{"formula": "Hf4MoPd3", "sg": "P4/mmm, no. 123", "xc": "DFT (r2SCAN)", "plasma frequency ωp [eV]": 4.72, "RMS Fermi velocity [×10⁵ m/s]": 4.22, "resistivity–mean free path product (ρλ) [×10⁻¹⁶ Ω m²]": 10.0, "ωp,min [eV]": 4.36, "ωp,max [eV]": 4.90, "resistivity × MFP along the best axis [×10⁻¹⁶ Ω m²]": 9.33}